Al2BaGe2La (P-3m1), mercury substitutional on aluminum, 1 in every 8 substituted
functional: r2SCAN
remark: doubtful
energy of substitution: 0.09 eV

Ge6Mo9W (C2), vanadium substitutional on molybdenum (6-fold site), 1 in every 18 substituted
functional: HSE06
energy of substitution: -0.97 eV

Al6Cu3Ru (P3m1), silicon substitutional on aluminum (site 3 of 6), 1 in every 24 substituted
functional: MACE-MPA-0 (machine-learned potential)
energy of substitution: 0.22 eV

L12 PdCu3 (Pm-3m), Au substituting for Pd, 1 in 8
functional: AM05
remark: doubtful: it includes the strain energy of another functional's geometry
energy of substitution: 0.10 eV

CdSnPSb (P1), Pb substituting for Sn, 1 in 10
functional: r2SCAN
energy of substitution: 0.51 eV

C4MoTi2V (R3m), niobium substitutional on titanium (site 1 of 2), 1 in every 8 substituted
functional: r²SCAN+SOC
remark: doubtful: it includes the strain energy of another functional's geometry
energy of substitution: 0.45 eV

Ca2LaO6Ru (Pc), sodium substitutional on calcium (6-fold site), 1 in every 8 substituted
functional: PBEsol
remark: not the ground state
energy of substitution: 3.40 eV

LaCu2Bi2S2O4 (C2/m), Cl substituting for S, 1 in 8
functional: PET-OMAD-S (machine-learned potential)
remark: doubtful: it includes the strain energy of another functional's geometry
energy of substitution: -1.01 eV

As3In8N3P2 (Pm), sulfur substitutional on phosphorus (site 2 of 2), 1 in every 4 substituted
functional: PET-MAD-S 1.6 (machine-learned potential)
energy of substitution: -1.07 eV

S2Se2SnZr (P-3m1), antimony substitutional on tin, 1 in every 4 substituted
functional: HSE06+D3(BJ)
remark: doubtful: it includes the strain energy of another functional's geometry
energy of substitution: 1.32 eV

Se8Sn3Zr (P-1), chlorine substitutional on selenium (site 1 of 4), 1 in every 16 substituted
functional: LDA
remark: doubtful: it includes the strain energy of another functional's geometry
energy of substitution: -1.84 eV

AlGe4Pt3Y2 (P-4m2), lead substitutional on germanium (site 3 of 3), 1 in every 16 substituted
functional: r²SCAN+SOC
remark: doubtful: it includes the strain energy of another functional's geometry
energy of substitution: 1.42 eV

Al9Cu2Pt4 (P3m1), indium substitutional on aluminum (site 6 of 9), 1 in every 27 substituted
functional: r2SCAN
energy of substitution: 0.81 eV

rock-salt HfN, gallium substitutional on hafnium, 1 in every 16 substituted
functional: HSE06
remark: doubtful: it includes the strain energy of another functional's geometry
energy of substitution: 4.56 eV

6R-S2Ta, titanium substitutional on tantalum (site 1 of 2), 1 in every 8 substituted
functional: HSE06+D3(BJ)
energy of substitution: -1.09 eV

Cu3SbS4 (Pmn21), Nb substituting for Sb, 1 in 4
functional: MACE-MPA-0 (machine-learned potential)
energy of substitution: -2.47 eV

Ag3AuSc2 (P4mm), magnesium substitutional on scandium (next to 9 Ag and 1 Au), 1 in every 8 substituted
functional: PET-OMAD-S (machine-learned potential)
energy of substitution: 0.57 eV

Al4As3Ga2N3 (P3m1), tellurium substitutional on arsenic (next to 1 Al and 3 Ga), 1 in every 9 substituted
functional: r2SCAN
energy of substitution: 1.60 eV

C4Ta4Ti3V (P3m1), niobium substitutional on titanium (site 1 of 3), 1 in every 12 substituted
functional: r2SCAN
energy of substitution: 0.07 eV

Ni7Ta (P-6m2), palladium substitutional on nickel (site 1 of 3), 1 in every 21 substituted
functional: HSE06
remark: doubtful: it includes the strain energy of another functional's geometry
energy of substitution: -0.37 eV

Sr2CaPbSe4 (P2/m), Bi substituting for Pb, 1 in 4
functional: r²SCAN+rVV10
energy of substitution: 2.09 eV

Al2BaMg6 (P4/mmm), cadmium substitutional on magnesium (12-fold site), 1 in every 48 substituted
functional: PBEsol
energy of substitution: -0.37 eV

wurtzite BP (P63mc), Au substituting for B, 1 in 36
functional: HSE06
remark: doubtful: it includes the strain energy of another functional's geometry
energy of substitution: 5.06 eV

MoNb2Ti (Fm-3m), tungsten substitutional on niobium, 1 in every 32 substituted
functional: PET-OMat-S (machine-learned potential)
energy of substitution: -0.02 eV

V5Au (Cmmm), Ag substituting for Au, 1 in 4
functional: r²SCAN+SOC
energy of substitution: 1.35 eV

Cd2HgSSe2 (P3m1), antimony substitutional on selenium (next to 1 Cd and 3 Hg), 1 in every 8 substituted
functional: r2SCAN
energy of substitution: 1.51 eV

Al4As3Sb (I-42m), selenium substitutional on antimony, 1 in every 4 substituted
functional: r²SCAN+D3(BJ)
remark: doubtful: it includes the strain energy of another functional's geometry
energy of substitution: -0.21 eV

Cl2IK (P63/mmc), rubidium substitutional on potassium, 1 in every 8 substituted
functional: PET-OMAD-S (machine-learned potential)
energy of substitution: -0.07 eV

TaPtZn2 (P4mm), Mn substituting for Ta, 1 in 8
functional: r2SCAN
energy of substitution: 0.43 eV

Ag4Ga3InLa2 (P-4m2), silicon substitutional on indium, 1 in every 4 substituted
functional: vdW-DF
remark: doubtful: it includes the strain energy of another functional's geometry
energy of substitution: 0.17 eV

zinc-blende BeS (F-43m), Ir substituting for Be, 1 in 27
functional: PBEsol
energy of substitution: 4.72 eV

tetragonal FeMoO6Sr2 (I4/m), vanadium substitutional on molybdenum, 1 in every 4 substituted
functional: PBEsol
energy of substitution: -1.14 eV